Q: What does HSE06 give for Cd on Ga's site next to Cd on Ga's site in wurtzite GaN (P63mc) (net spin 1 μB at charge -1 and 0 μB at charge -2) (remark: the pair isn't bound at some charges; such values missed their lab check)?
A: The E(q = -1, Req of q = -2) − E(q = -1, Req of q = -1) is 0.37 eV, the Huang–Rhys S of the final charge state -1 after a vertical transition at the geometry of charge state -2 is 8.5, the energy of the effective phonon mode at charge -1, 1D configuration coordinate for the -1/-2 transition is 32 meV, the E(q = -2, Req of q = -1) − E(q = -2, Req of q = -2) is 0.42 eV, the Huang–Rhys S of the final charge state -2 after a vertical transition at the geometry of charge state -1 is 9.3 and the energy of the effective phonon mode at charge -2, 1D configuration coordinate for the -1/-2 transition is 36 meV.

Q: What does DD-PBE0 on HSE06 geometries give for the complex formed by a substitutional Au impurity and a substitutional Bi impurity in Si (charge -1, spin 1/2, about C1 symmetry, nucleus: Si with 4 Si at 2.36 to 2.37 Å, 3.81 Å from the atom with the most spin, mean of 2 alike)?
A: The net unpaired spin inside the atomic Voronoi polyhedron is 0.031 electrons.